First-principles data

HSE06 predicts that Sn on Si's site next to interstitial Li in alpha-quartz SiO2 [P3221] (charge 0, spin 1/2, about C1 symmetry, nucleus: O with 1 Si at 1.59 Å and 1 Sn at 1.96 Å, 1.96 Å from the atom with the most spin) has a Fermi contact hyperfine coupling a_iso of ¹⁷O of -74.8 MHz, an electron–nuclear dipolar coupling constant T for ¹⁷O (A∥ = A_iso + 2T) of -17.0 MHz, a ¹⁷O CQ of -4.36 MHz, an EFG asymmetry parameter η of 0.79, a Voronoi atomic spin population ρ of 0.102 electrons and a site-projected net spin of s character (PAW sphere) of 0.009 electrons.
PBEsol on rescaled r2SCAN geometries predicts that a freestanding (111) thin film (t = 0.43 nm) of OsAl [Pm-3m] (5 atomic layers, both faces Al-terminated) (remark: functionals differ widely on its moments) has a maximum magnetic moment per atomic site of 0.00 μ_B.
HSE06 gives interstitial O in amorphous In-Ga oxide (In:Ga = 3:1) (at a site where it rests at charge 0 as a peroxide ion, with O bonded to In at 2.11 Å, In at 2.13 Å, and O bonded to In at 2.12 Å, Ga at 2.14 Å, Fermi level at the conduction band minimum, against ½O2) (remark: a learned potential made the glass; not checked against measurements, and a related check on crystals missed; one site in one model; includes a lasting rearrangement of the glass) a defect formation energy, q = -2 of -0.51 eV.
r2SCAN+rVV10 gives Ce-substituted Pca2₁ HfO₂, 12.5% of cation sites (clamped to the polar phase's (111) plane at +2% biaxial strain, in its own lowest orientation, one quasi-random Hf28Ce4O64 cell) a mean Ce charge state from Bader partitioning, positive for electron loss of 2.41 e, a mean Hf charge state from Bader partitioning, positive for electron loss of 2.73 e and a mean O charge state from Bader partitioning, positive for electron loss of -1.35 e.
rev-vdW-DF2 gives H₂ on Al/Ir-terminated IrAl(110) with 11.7 preadsorbed H atoms/nm² (1.02 nm² cell) a r(H–H) within the adsorbate of 0.75 Å.
optB88-vdW//rev-vdW-DF2 predicts that CCHCHCCCHCHC(a) → CHCHCCCHCHC(a) + C(a) on the iridium (100) surface (remark: the same calculation in rev-vdW-DF2 missed its lab check) has an activation energy (Ea) relative to the adsorbed reactant state of 1.48 eV.
DD-RSH-CAM + a hydrogenic model with r2SCAN's band mass predicts that Sn at the Al position in ordered Ga₀.₂₅Al₀.₇₅P [P-43m] (an ordered alloy) (remark: this method missed its lab check) has a (0/+) thermodynamic transition level above the valence band edge of 2.31 eV and a (0/+) thermodynamic transition level below the conduction band edge of 0.15 eV.
ωB97M-V/SMD//B3LYP-D4 gives the aqueous oxidation of the Si-Si bond of Si(OH)3-SiH2PH2 (a cluster model of phosphorus-doped silicon) by H2O2 (3 further explicit waters, etchant at 1 mol/L, multistep oxidation) (remark: this method missed its lab check) a relative Gibbs energy of the pre-reactive complex (25 °C, separated reactants as zero) of 23.2 kJ/mol, a Gibbs free energy of the first transition state (Si-O bond formation and H transfer) relative to the separated reactants at 25 °C of 74.5 kJ/mol, a relative Gibbs energy of intermediate 1 (adduct, 25 °C, separated reactants = 0) of 72.7 kJ/mol, a second-intermediate free energy referenced to the free reactants (adduct, 25 °C) of 55.8 kJ/mol, a Gibbs energy of the third transition state relative to the separated reactants (Si-O forms, Si-Si breaks, O-O breaks and 2 H transfers, 25 °C) of 104.6 kJ/mol and a ΔG(separated reactants → product complex) at 25 °C of -535.8 kJ/mol.
PBEsol ΔSCF on r2SCAN geometries gives an interstitial F atom neighboring Ba at the Hf position in baddeleyite-type HfO₂ (charge -3, on the O site with 3 Hf at 2.04 to 2.14 Å, atom: O with 3 Hf at 1.97 to 2.81 Å, 2 O at 2.36 to 2.54 Å, 1 F at 2.47 Å and 1 Ba at 2.51 Å, part of the defect) (remark: such values missed their lab check) an O 1s core-level shift with respect to the site-averaged pristine bulk value of -1.71 eV.
RPBE//rev-vdW-DF2 gives the reaction Sc(CH3C(O)CHC(CH2)O)(acac)2* → Sc(acac)2* + CH3C(O)CHC(CH2)O* on Sc/Si-terminated ScSi(010) (axes c < a < b) (acac: acetylacetonate) (remark: the saddle has no imaginary mode on a rigid slab) an activation energy (Ea) relative to the adsorbed reactant state of 0.62 eV.
r2SCAN predicts that Na at the Ga position in ordered Ga₀.₈₇₅Al₀.₁₂₅As [F-43m] (an ordered alloy, on the 24g site with 4 As neighbours at a mean 2.46 Å) has a Bader charge on Na for defect charge state q = -1 of 0.79 e and a Bader charge on Na for defect charge state q = -2 of 0.78 e.
r2SCAN predicts that Sr at the Zr position neighboring N at the O position in baddeleyite (ZrO₂) (charge -1, at a 3-fold site of O, C1 symmetry, local vibrational mode: the only one, mainly a stretch of O-N) (remark: may lie within the host's longitudinal optical band) has a fractional contribution of the defect's nitrogen atom to the kinetic energy of the mode of 0.57 and a mode kinetic energy fraction on O at 1.52 Å from the defect's N of 0.32.
r2SCAN predicts that an In atom (bonded to 6 O at 2.04 to 2.47 Å) in amorphous In-Zn oxide (In:Zn = 5:1) (defect-free, quenched sample 6) (remark: such values missed their lab check, which had only other elements; a learned potential made the glass) has a ¹¹⁵In quadrupolar coupling constant C_Q of -222 MHz and an EFG asymmetry parameter η of 0.41.
r2SCAN+rVV10 gives DB_In (back bonds to 2 As + 1 O) near the HfO₂/InAs interface on the In-terminated (001) face of InAs (0.3 Å into the InAs from interface 1, the upper cation-terminated (001) face of InAs against HfO2, total charge 0, reaction: In• + NH3 → In-NH2 + H) (remark: one path at one site in one model; the released atom ends up bonded, not free; not checked against measurements) a transition-state energy, ETS, with the bare neutral dangling bond and NH₃ in the gas phase as the energy zero of 1.38 eV and a final-state energy relative to the isolated neutral dangling bond and gas-phase NH₃ of 0.51 eV.
HSE06-D3(BJ) on r2SCAN+rVV10 geometries gives free-standing monolayer h-BN with a six-atom hole (one ring) (in a periodic sheet of 66 atoms) a theoretical gap between the filled and empty levels at Γ of 3.99 eV.
PBEsol on r2SCAN geometries gives Mn diffusion by exchange with a vacancy in Ti₃SiC₂ [P6₃/mmc] (on Si's site, paired with a vacancy of Si) (remark: the same calculation in r2SCAN missed its lab check; diffusion in real samples may be far faster) a Q with thermal equilibrium vacancies (relative to bulk Si) of 3.35 eV.
r2SCAN gives an O atom (bonded to 2 Ga and 1 Zn; 2.82 Å from the defect) at an O vacancy (charge 0; the missing O was bonded to 1 Ga and 3 Zn; nearest metals Ga at 1.4 Å, Zn at 1.6 Å, Zn at 2.2 Å, Zn at 2.3 Å and Zn at 3.2 Å) in amorphous Ga-Zn oxide (Ga:Zn = 1:2) (remark: not checked against measurements; a learned potential made the glass; with the core hole its sign may differ) an O 1s binding energy shift without final-state effects, relative to the O average in the defect-free film of 0.02 eV and an initial-state O 1s core-level shift (CLS) from the same atom's binding energy in the pristine structure of -0.16 eV.
PBEsol predicts that the non-polar Pbcn phase of HfO₂ with 3.12% of the cations replaced by Sr and 6.25% by Nb (stress-free, one quasi-random Hf29Nb2SrO64 cell) (remark: not checked against measurements) has a min(apc, bpc, cpc) of 4.919 Å, an intermediate axis length of the pseudocubic unit cell of 5.198 Å and a longest edge of the pseudocubic cell of 5.712 Å.
r2SCAN + harmonic transition-state theory gives an O vacancy near the interface of HfSiO4 on Si(001) (7.1 Å into the amorphous HfSiO4 from interface 1, the upper (001) face of Si against HfSiO4, total charge 0, reaction: the O vacancy + H2 → 2 H on its cations) (remark: one path at one site in one model; only H's modes are counted; no tunnelling; not checked against measurements) a hydrogen-to-deuterium isotope effect on the forward reaction rate at 125 °C of 2.6, a hydrogen-to-deuterium isotope effect on the forward reaction rate at 400 °C of 2.2, a deuterium kinetic isotope effect (kH/kD) for the backward reaction at 125 °C of 1.8 and a deuterium kinetic isotope effect (kH/kD) for the backward reaction at 400 °C of 1.6.
ωB97M-V without VV10//ωB97X-D3(BJ) predicts that gaseous GaMe3(py) (name: trimethyl(pyridine)gallium) (remark: not checked against measurements) has an isotropic static electronic polarizability of 19.9 Å^3.
r2SCAN+rVV10 predicts that the reaction Bi(CH3)3(g) → Bi(CH3)2* + CH3* (dissociative adsorption; Bi(CH3)2 goes to the In atom and CH3 to the P atom) at the two atoms of one dimer (bare In and bare P) on clean mixed-dimer 2×4 reconstruction of InP(001) (2.77 nm² cell) (remark: charges from the smooth valence density) has a TS Bader charge summed over the atoms from the gas of -0.01 e and a total atomic charge from Bader analysis of the atoms that came from the gas, products adsorbed of -0.49 e.
DD-RSH-CAM predicts that Sb at the Zn position in ordered Mg₀.₅Zn₀.₅Se [P-4m2] (an ordered alloy) has a distance between Sb and its nearest neighbor Se in the +3 charge state of 2.50 Å, a displacement of Sb from the lattice site in charge state +3 of 0.01 Å, a distance between Sb and its nearest neighbor Se in the +2 charge state of 2.63 Å, a displacement of Sb from the lattice site in charge state +2 of 0.01 Å, a distance between Sb and its nearest neighbor Se in the +1 charge state of 2.73 Å and a displacement of Sb from the lattice site in charge state +1 of 0.02 Å.
r2SCAN+rVV10//rev-vdW-DF2 predicts that the reaction SiH2I2* → SiH2I* + I* on Si-terminated MnP-type RhSi(011) (axes b < a < c) precovered with 4.4 PF3 per nm² (1.58 nm² cell) (remark: not checked against measurements) has a ΔrE for separately adsorbed species of -0.62 eV.
optB86b-vdW gives α-In₂Se₃-prototype In₂S₃ bilayer (top layer fourfold side up, bottom layer fourfold side down) sliding from AbBcA BaCcB to AbBcA CbAaC (at -4% biaxial strain, sites lettered from the bottom, anions in capitals) (remark: not checked against measurements; a layer's own planes slip at some shifts, so it may keep its form only by symmetry; this method probably binds layers somewhat too strongly) an interlayer binding energy Eb of 20.06 meV/Å².
HSE06 gives oxygen interstitial close to the amorphous ZrO₂/amorphous Al₂O₃ interface (0.9 Å into the amorphous Al2O3 from interface 1, bonded to 2 Al + 1 Zr at charge +2, bonded to 3 Al at charge -2, Fermi level at the VBM of amorphous ZrO2, against O2 molecules) (remark: one site in one model; the defect moves or rebonds away from this site; not converged with the cell's size; not checked against measurements) a formation energy (q = +1) of -0.76 eV.
LDA predicts that polar Pca2₁ Hf₀.₅Zr₀.₅O₂ with cation-site fractions of 3.12% La and 3.12% P (stress-free, one quasi-random Hf15Zr15LaPO64 cell, lowest unconstrained path found for polarization reversal in 32 formula units) (remark: not checked against measurements; its saddle is one of uniform reversal) has a ΔEsw (switching barrier) of 22.8 meV per formula unit.
LAK on r2SCAN+rVV10 geometries predicts that 2H-MoS₂:As (P63/mmc, [As] = 5.8×10²⁰ cm⁻³, 1.56% of S sites) (bulk layered crystal, periodic array of neutral dopants, at the undoped r2SCAN+rVV10 lattice, no spin-orbit coupling) (remark: the same calculation in HSE06 missed its lab check) has an optical effective mass of the valence-band holes of 0.874 mₑ and a bare free-carrier plasmon energy of 0.954 eV.
optB86b-vdW on r2SCAN geometries gives an interstitial vanadium atom in W₂C [P-31m] (remark: not checked against measurements) a solution energy of V relative to bulk V of 3.73 eV.
r2SCAN gives Zn diffusing interstitially in IrO₂ [P4₂/mnm] (remark: not checked against measurements; a structure wasn't relaxed in its final electronic state) an Em along [001] of 0.16 eV, a migration energy for three-dimensional diffusion of 2.36 eV and a formation energy of the highest transition state for Zn migration, referenced to bulk Zn of 1.97 eV.
LAK + Landauer transport predicts that solute C at the Σ11 (332) [1-10] symmetric tilt boundary of a bcc W bicrystal (interstitial, 4.25 solute atoms per nm²) (remark: the same calculation in r2SCAN missed its lab check on pure metals' clean boundaries; the functionals differ widely on the added resistance; may not be converged) has an increase in resistance-area product over the clean boundary of -0.33 fΩ m², a Sharvin-corrected specific resistance of 1.89 fΩ m², a 1 − T̄ (T̄ = mean electron transmission probability) of 58.1 % and a Landauer G/A of 0.3068 ×10¹⁵ S/m².
r2SCAN+rVV10 gives a C atom (bonded to 3 H and N; C-N 1.47 Å; one of 7 alike) of intact adsorbed Mo(NMe2)4 on adsorbate-free Mo(110) (coverage 0.89 per nm²) (remark: partly dissociated, with a bond stretched by over 18%) a shortest C–H bond of 1.10 Å, a maximum bond distance r_max(C–H) of 1.11 Å and a height along the surface normal, measured from the adsorbate-free slab's topmost heavy atom of 2.7 Å.
RPBE//rev-vdW-DF2 gives the reaction IrCl(CO)3* → IrCl(CO)2* + CO* on Si-terminated IrSi(011) (axes b < a < c) precovered with 3.8 N(CH3)2 per nm² (1.57 nm² cell) (remark: it may split as it lands; the saddle has no imaginary mode on a rigid slab; the reactant is unbound in this method, so this means little; the top lies below the separated reactants or products) an activation energy (Ea) relative to the adsorbed reactant state of -0.01 eV.